Calculated properties

Si(111), with one H on each top Si atom, after adsorbing 1.7 HCl per nm², 1.15 nm² cell
functional: rev-vdW-DF2//r2SCAN+rVV10
remark: a rebuilt layer, which a real surface needn't reach; r2SCAN+rVV10 missed its lab check on level shifts
change in vacuum level on surface modification, aligned to the potential in the slab interior: 0.27 eV